Calculated properties

HSE06 on r2SCAN geometries predicts that an In atom (neighbours O at 2.10, 2.11 and 2.19 Å; nearest metal Ga at 3.35 Å; 2.1 Å from the defect) with the most spin in its sphere at an O vacancy holding one H (charge 0; as H on metal; the missing O was bonded to 2 In and 1 Zn; nearest metals In at 2.1 Å, Zn at 2.2 Å, In at 2.4 Å, Ga at 3.1 Å and Ga at 3.8 Å) in amorphous InGaZnO4 of low density (4.75 g/cm³) (remark: a learned potential made the glass; it may ionize in a larger cell; this form is never the stable one in HSE06) has a s-orbital spin population in the atom's PAW sphere of 0.249 electrons, a p-electron spin moment of the atom within its PAW sphere of 0.073 electrons and a net spin of d character in the atom's projector augmented-wave sphere of 0.002 electrons.

LAK on r2SCAN geometries predicts that a Zn atom (neighbours O at 1.86, 1.88 and 1.91 Å; nearest metal Ga at 3.10 Å; 2.3 Å from the defect) at an O vacancy (charge +1; the missing O was bonded to 2 Ga and 1 Zn; nearest metals Ga at 1.7 Å, Zn at 2.3 Å, Ga at 3.1 Å, Ga at 3.3 Å and Ga at 3.4 Å) in amorphous Ga-Zn oxide (Ga:Zn = 2:1) (remark: a learned potential made the glass; it may ionize in a larger cell; this form is never the stable one in HSE06) has a s-orbital spin population in the atom's PAW sphere of 0.001 electrons, a p-electron spin moment of the atom within its PAW sphere of 0.003 electrons and a net spin of d character in the atom's projector augmented-wave sphere of 0.008 electrons.

LAK on r2SCAN geometries gives an In atom (neighbours O at 2.13, 2.14, 2.17, 2.25 and 2.30 Å; H at 1.94 Å; nearest metal In at 3.16 Å; 1.94 Å from the defect) at an O vacancy holding one H (charge 0; as H on metal; the missing O was bonded to 3 In; nearest metals In at 2.0 Å, In at 2.1 Å, Ga at 2.4 Å, In at 2.6 Å and Ga at 3.1 Å) in amorphous multicomponent oxide with In, Ga and Zn cations in a mole ratio of 2:3:1 (remark: a learned potential made the glass; it may ionize in a larger cell; this form is never the stable one in HSE06) a s-orbital spin population in the atom's PAW sphere of 0.009 electrons, a p-electron spin moment of the atom within its PAW sphere of 0.010 electrons and a net spin of d character in the atom's projector augmented-wave sphere of 0.003 electrons.

LAK on r2SCAN geometries predicts that an In atom (neighbours O at 2.14, 2.17, 2.24, 2.26 and 2.28 Å; H at 1.83 Å; nearest metal Ga at 3.01 Å; 1.83 Å from the defect) at an O vacancy holding one H (charge 0; as H on metal; the missing O was bonded to 3 In; nearest metals In at 2.0 Å, In at 2.1 Å, In at 2.1 Å, Ga at 3.5 Å and In at 3.8 Å) in amorphous multicomponent oxide with In, Ga and Zn cations in a mole ratio of 3:1:1 (remark: a learned potential made the glass; it may ionize in a larger cell; this form is never the stable one in HSE06) has a s-orbital spin population in the atom's PAW sphere of 0.005 electrons, a p-electron spin moment of the atom within its PAW sphere of 0.007 electrons and a net spin of d character in the atom's projector augmented-wave sphere of 0.003 electrons.

LAK on r2SCAN geometries predicts that an O atom (neighbours Ga at 1.89 Å (which has 5 O), Zn at 1.95 Å (4 O), Zn at 2.12 Å (4 O), Ga at 2.17 Å (4 O); 2.84 Å from the defect) at an O vacancy with one H 2.4 Å away (charge 0; as H on metal; the missing O was bonded to 1 Ga and 2 Zn; the metals nearest to the vacant site are Zn at 1.6 Å, Ga at 1.8 Å, Ga at 2.7 Å, Zn at 2.9 Å and Zn at 3.4 Å) in amorphous multicomponent oxide with In, Ga and Zn cations in a mole ratio of 1:3:6 (remark: a learned potential made the glass; this form is never the stable one in HSE06) has a s-orbital spin population in the atom's PAW sphere of 0.007 electrons and a p-electron spin moment of the atom within its PAW sphere of 0.068 electrons.

DFT (r2SCAN) gives an In atom (neighbours O at 2.13, 2.13, 2.13, 2.17, 2.34 and 2.51 Å; nearest metal Ga at 3.17 Å; 4.41 Å from the defect) at an O vacancy holding one H (charge 0; as H on metal; the missing O was bonded to 3 Ga; nearest metals Ga at 1.6 Å, Ga at 1.9 Å, Ga at 2.3 Å, In at 3.3 Å and In at 3.7 Å) in amorphous InGaO_x (In/Ga = 1/2) (remark: a learned potential made the glass; it may ionize in a larger cell; this form is never the stable one in HSE06) a s-orbital spin population in the atom's PAW sphere of 0.008 electrons, a p-electron spin moment of the atom within its PAW sphere of 0.002 electrons and a net spin of d character in the atom's projector augmented-wave sphere of 0.000 electrons.

LAK on r2SCAN geometries gives a Zn atom (neighbours O at 1.89, 1.95, 2.03 and 2.06 Å; nearest metal Zn at 2.67 Å; 4.77 Å from the defect) at an O vacancy holding one H (charge 0; as H on metal; the missing O was bonded to 2 In and 1 Zn; nearest metals Zn at 1.8 Å, In at 1.8 Å, In at 3.3 Å, Ga at 3.5 Å and In at 3.5 Å) in amorphous In-Ga-Zn oxide (In:Ga:Zn = 4:2:3) (remark: a learned potential made the glass; it may ionize in a larger cell; this form is never the stable one in HSE06) a s-orbital spin population in the atom's PAW sphere of -0.001 electrons, a p-electron spin moment of the atom within its PAW sphere of 0.001 electrons and a net spin of d character in the atom's projector augmented-wave sphere of 0.013 electrons.

HSE06 on r2SCAN geometries gives an O atom (neighbours In at 2.10 Å (which has 4 O), In at 2.11 Å (6 O), In at 2.12 Å (5 O), Zn at 2.49 Å (5 O); 3.54 Å from the defect) at an O vacancy holding one H (charge 0; as H on metal; the missing O was bonded to 2 In and 1 Ga; nearest metals In at 2.1 Å, Ga at 2.2 Å, In at 2.4 Å, Zn at 3.8 Å and In at 3.9 Å) in amorphous In-Ga-Zn oxide (In:Ga:Zn = 10:1:1) (remark: a learned potential made the glass; it may ionize in a larger cell; this form is never the stable one in HSE06) a s-orbital spin population in the atom's PAW sphere of 0.006 electrons and a p-electron spin moment of the atom within its PAW sphere of 0.062 electrons.

LAK on r2SCAN geometries predicts that an H atom (neighbours Ga at 1.60 Å (which has 3 O), Ga at 2.05 Å (4 O); nearest O at 2.52 and 2.68 Å) at an O vacancy holding one H (charge 0; as H on metal; the missing O was bonded to 2 In and 2 Ga; nearest metals Ga at 1.9 Å, Ga at 2.1 Å, In at 2.2 Å, In at 2.6 Å and Ga at 3.4 Å) in amorphous InGaO_x (In/Ga = 2/1) (remark: a learned potential made the glass; the structure isn't a minimum in HSE06; it may ionize in a larger cell; this form is never the stable one in HSE06) has a s-orbital spin population in the atom's PAW sphere of 0.006 electrons.

HSE06 on r2SCAN geometries gives a Ga atom (neighbours O at 1.91, 1.96 and 1.96 Å; H at 1.67 Å; nearest metal Ga at 2.64 Å; 1.67 Å from the defect) at an O vacancy with one H 2.2 Å away (charge 0; as H on metal; the missing O was bonded to 3 Ga; the metals nearest to the vacant site are Ga at 1.6 Å, Ga at 1.7 Å, Ga at 2.4 Å, Ga at 3.7 Å and Ga at 3.7 Å) in amorphous multicomponent oxide with In, Ga and Zn cations in a mole ratio of 1:4:1 (remark: a learned potential made the glass; this form is never the stable one in HSE06) a s-orbital spin population in the atom's PAW sphere of -0.006 electrons, a p-electron spin moment of the atom within its PAW sphere of 0.082 electrons and a net spin of d character in the atom's projector augmented-wave sphere of 0.024 electrons.

HSE06 on r2SCAN geometries gives an O atom (neighbours Ga at 1.94 Å (which has 5 O), Zn at 2.02 Å (4 O), Ga at 2.03 Å (4 O), In at 2.31 Å (4 O); 1.83 Å from the defect) at an O vacancy with one H 3.8 Å away (charge 0; as H on metal; the missing O was bonded to 1 In and 2 Ga; the metals nearest to the vacant site are In at 1.5 Å, Ga at 1.8 Å, Zn at 2.3 Å, Ga at 2.8 Å and Zn at 3.7 Å) in amorphous In-Ga-Zn oxide (In:Ga:Zn = 1:2:1) (remark: a learned potential made the glass; this form is never the stable one in HSE06) a s-orbital spin population in the atom's PAW sphere of 0.005 electrons and a p-electron spin moment of the atom within its PAW sphere of 0.070 electrons.

DFT (r2SCAN) gives a Zn atom (neighbours O at 1.87 and 1.90 Å; nearest metal Zn at 2.64 Å; 2.28 Å from the defect) with the most spin in its sphere at an O vacancy holding one H (charge 0; as H on metal; the missing O was bonded to 1 In and 3 Zn; nearest metals Zn at 2.0 Å, Zn at 2.3 Å, Zn at 2.3 Å, In at 2.4 Å and Zn at 2.7 Å) in amorphous InZnO_x (In/Zn = 1/2) (remark: a learned potential made the glass; it may ionize in a larger cell; this form is never the stable one in HSE06) a s-orbital spin population in the atom's PAW sphere of 0.065 electrons, a p-electron spin moment of the atom within its PAW sphere of 0.056 electrons and a net spin of d character in the atom's projector augmented-wave sphere of 0.015 electrons.

LAK on r2SCAN geometries gives a Zn atom (neighbours O at 1.94, 1.96 and 2.02 Å; nearest metal Zn at 2.54 Å; 2.83 Å from the defect) at an O vacancy holding one H (charge 0; as H on metal; the missing O was bonded to 2 Ga and 1 Zn; nearest metals Ga at 1.9 Å, Ga at 2.1 Å, Zn at 2.5 Å, Zn at 2.8 Å and Zn at 2.8 Å) in amorphous GaZnO_x (Ga/Zn = 1/5) (remark: a learned potential made the glass; it may ionize in a larger cell; this form is never the stable one in HSE06) a s-orbital spin population in the atom's PAW sphere of 0.046 electrons, a p-electron spin moment of the atom within its PAW sphere of 0.055 electrons and a net spin of d character in the atom's projector augmented-wave sphere of 0.016 electrons.

DFT (r2SCAN) gives an In atom (neighbours O at 2.12, 2.15, 2.16, 2.18 and 2.23 Å; nearest metal Zn at 3.01 Å; 4.53 Å from the defect) at an O vacancy holding one H (charge 0; as H on metal; the missing O was bonded to 1 In and 2 Zn; nearest metals Zn at 1.6 Å, In at 2.1 Å, Zn at 2.3 Å, In at 2.9 Å and Zn at 3.4 Å) in amorphous InZnO_x (In/Zn = 1/1) (remark: a learned potential made the glass; this form is never the stable one in HSE06) a s-orbital spin population in the atom's PAW sphere of 0.003 electrons, a p-electron spin moment of the atom within its PAW sphere of 0.004 electrons and a net spin of d character in the atom's projector augmented-wave sphere of 0.001 electrons.

HSE06 on r2SCAN geometries gives a Zn atom (neighbours O at 1.90, 1.98 and 2.00 Å; nearest metal Zn at 2.80 Å; 1.89 Å from the defect) with the most spin in its sphere at an O vacancy with one H 2.7 Å away (charge 0; as H on metal; the missing O was bonded to 1 In and 3 Zn; the metals nearest to the vacant site are Zn at 1.9 Å, Zn at 2.0 Å, In at 2.2 Å, Zn at 2.2 Å and Zn at 3.1 Å) in amorphous multicomponent oxide with In, Ga and Zn cations in a mole ratio of 5:1:6 (remark: a learned potential made the glass; it may ionize in a larger cell; this form is never the stable one in HSE06) a s-orbital spin population in the atom's PAW sphere of 0.062 electrons, a p-electron spin moment of the atom within its PAW sphere of 0.046 electrons and a net spin of d character in the atom's projector augmented-wave sphere of 0.007 electrons.

LAK on r2SCAN geometries predicts that an In atom (neighbours O at 2.06, 2.16, 2.21, 2.29, 2.35, 2.40 and 2.48 Å; nearest metal Zn at 2.88 Å; 4.09 Å from the defect) at an O vacancy holding one H (charge 0; as H on metal; the missing O was bonded to 4 In; nearest metals In at 2.1 Å, In at 2.1 Å, In at 2.1 Å, In at 2.6 Å and In at 2.9 Å) in amorphous multicomponent oxide with In, Ga and Zn cations in a mole ratio of 3:2:1 (remark: a learned potential made the glass; it may ionize in a larger cell; this form is never the stable one in HSE06) has a s-orbital spin population in the atom's PAW sphere of 0.004 electrons, a p-electron spin moment of the atom within its PAW sphere of 0.002 electrons and a net spin of d character in the atom's projector augmented-wave sphere of 0.001 electrons.